CeCu3Al2 (space group No. 65) by r²SCAN => magnetic moment per atom 0.00 Bohr magnetons per atom